First-principles data

| Crystal | Space group | Functional | E_f [eV/atom] |
|---|---|---|---|
| tetragonal BaCaO₆Ru₂ | I4̄2m | LDA | -2.18 |
| tetragonal HfO₆Pb₂Sn | P4/mmm | PBEsol | -2.03 |